Calculated properties

We ran r2SCAN meta-GGA on W at the Σ9 (221)[1-10] symmetric tilt grain boundary in fcc Ir (1.13 solute atoms per nm²) (remark: this method missed its lab check) and found that its segregation energy from its most stable site in bulk Ir (negative if bound) (most stable site) is -0.20 eV.